rhombohedral WTa₄C₅ [R3m] was studied in PET-OMAD-S (machine-learned potential) (remark: doubtful: it relaxed to a cell whose proportions differ from the given one's by over 8%), where its mean atomic volume equals 13 Å3/atom.

tetragonal Sr₂TiRuO₆ [P4/mmm] (33% unlike-species pairs, P4/mmm ordering) was studied in PBEsol, where its electronic density of states near the Fermi level (within about 0.4 eV) equals 0.337 states/eV per atom and its energy difference ΔE with respect to the Fm3̄m ordered configuration equals 13.41 meV atom⁻¹.

monoclinic Mn₄Pd₈MgZnBi₂ [C2/m] was studied in HSE06, where its magnetic moment per atom equals 1.2 μB/atom.

Within r2SCAN, cubic Ag₄CuIn [F4̄3m] is found to have a mean atomic volume of 19 Å3/atom.

Within PET-OMat-S+D3(BJ) (machine-learned potential), TiSi2-type RuAl₂ (+3.6% axial strain in the [010] direction) is found to have an E_strained − E_unstrained of 13.98 meV atom⁻¹ and a uniaxial stress (+ tensile, − compressive) of 8.767 GPa.

Within HSE06, tetragonal Rb₃RhO₄ [I4/mmm] is found to have a computed bandgap energy of 1.0 eV.

Within SevenNet-0 (machine-learned potential), hexagonal SrAg₃Al₂ [P6/mmm] is found to have a second-order elastic constant C44 of 22.13 GPa, a Hill-averaged Poisson ratio of 0.354, an isotropic aggregate V_P of 3.767 km/s, a transverse sound velocity v_t of the polycrystalline aggregate of 1.789 km/s and a Debye temperature from elastic constants of 215.9 K.

Within rMS-RPBEl, cubic HfNb₃Co₈Cu₄ [Pm3̄m] is found to have an electronic density of states near the Fermi level (within about 0.4 eV) of 0.591 states/eV per atom.

monoclinic CdZn₄S₂Te₃ [Cm] was studied in PET-OMAD-S (machine-learned potential), where its bulk modulus equals 55 GPa.

cubic cadmium monoxide [Fm3̄m] (ε_biax = -0.8% in the (001) plane) was studied in WC, where its electronic density of states near the Fermi level (within about 0.2 eV) equals 0.206 states/eV per atom and its average band velocity magnitude at E_F equals 2.276 10⁵ m/s.

Within PBEsol, tetragonal Mn₂AlAu [P4/mmm] is found to have a wavenumber of the lowest-lying optical phonon at the Brillouin zone centre (negative if imaginary) of 152.2 cm-1.

Within r2SCAN, Pb5CdSe6 [C2/m] (remark: doubtful) is found to have an electron effective mass of 0.20 m₀.

Within optB88-vdW, CaGaAlSe2TeS [P1] is found to have a computed lowest direct bandgap of 2.166 eV.

Within r2SCAN+rVV10, monoclinic Mo₂SSe₃ [Cm] is found to have an energy difference ΔE with respect to the Pm ordered configuration of 17.43 meV atom⁻¹.

Within r2SCAN, cubic Ru₃Si [Fm3̄m] is found to have a magnetic moment per atom of 0.8 μB/atom.

Within HSE06, Al2Se3S2 [Cm] (on the lattice of Ga2Se3S2) is found to have an average nearest-neighbor distance ⟨d_NN⟩ of 2.336 Å and a mean distance d_avg of the 4 nearest atoms from the Al site of 2.348 Å.

cubic SrPbGe₂O₆ [Fm3̄m] (-0.75% axial strain in the [111] direction) was studied in HSE06, where its computed lowest direct bandgap equals 1.950 eV, its E_strained − E_unstrained equals 0.817 meV atom⁻¹ and its uniaxial stress (+ tensile, − compressive) equals -2.871 GPa.

Within EAM (force field), PtPd2Cu9 [P4/mmm] is found to have a mean atomic volume of 12 Å3/atom.

Within r2SCAN+rVV10, triclinic NiPtIr₁₂ [P1̄] (at the lattice parameters of NiPtCu₁₂) is found to have an electronic density of states near the Fermi level (within about 0.4 eV) of 0.757 states/eV per atom.

Within WC, orthorhombic In₄GaP₄Sb [Imm2] is found to have a computed bandgap energy of 0.0 eV.

Within PBEsol, tetragonal PrAgAl₃ [I4mm] (ε_biax = +0.75% in the (100) plane) is found to have a mean atomic volume of 20 Å3/atom.

HfTi2Cr2N5 [R3m] was studied in PBEsol, where its mean atomic volume equals 9 Å3/atom.

hexagonal SrFe₂O₆ [P6₃/mcm] (at the lattice parameters of SrRu₂O₆) was studied in HSE06, where its magnetic moment per atom equals 0.7 μB/atom.

tetragonal LaIr₂Sn₂ [I4/mmm] was studied in HSE06, where its wavenumber of the lowest-lying optical phonon at the Brillouin zone centre (negative if imaginary) equals 79.06 cm-1.